{"formula": "Pt2AuCu5", "sg": "I4/mmm", "case": "neutral Pt-on-Cu antisite (next to 2 Au, 6 Cu and 4 Pt), 32-atom cell", "xc": "DFT-r2SCAN", "mean outward displacement of first-shell atoms from the defect site [Å]": 0.032, "displacement d_max of the most displaced host atom [Å]": 0.073}
{"formula": "YPd4Al3", "sg": "R-3m, rhombohedral", "case": "V_{Pd}⁰ (14-fold site), supercell size: 32 atoms", "xc": "DFT-r2SCAN", "mean outward displacement of first-shell atoms from the defect site [Å]": -0.027, "displacement d_max of the most displaced host atom [Å]": 0.135}